DFT results

- baddeleyite-type HfO₂, (Lu_Hf + Ta_Hf) complex, charge -1, spin 1/2, about C1 symmetry, nucleus: Lu with 7 O at 2.15 to 2.35 Å, part of the defect, 3.3 Å from the atom with the most spin: HSE06 (remark: the isotropic part lacks core polarization) isotropic ¹⁷⁵Lu hyperfine coupling a 12.9 MHz, anisotropic ¹⁷⁵Lu hyperfine constant b (A∥ = a + 2b) 0.69 MHz